[DD-RSH-CAM] zircon-type ZrSiO4, Ir-on-Si substitution (Ir_Si) (remark: spin-orbit coupling matters here, and is left out; less sure for a partly filled d or f shell): transition level above valence band (+3/+2) = 1.06 eV, transition level below conduction band (+3/+2) = 6.94 eV, transition level above valence band (+2/+1) = 1.99 eV, transition level below conduction band (+2/+1) = 6.01 eV, transition level above valence band (+1/0) = 2.93 eV, transition level below conduction band (+1/0) = 5.07 eV
[HSE06] HfSiO4 in I41/amd, Se-on-O substitution (Se_O) (remark: the host's gap may be too narrow): transition level above valence band (+4/+2) = 1.90 eV, transition level below conduction band (+4/+2) = 5.34 eV, transition level above valence band (0/-2) = 5.89 eV, transition level below conduction band (0/-2) = 1.35 eV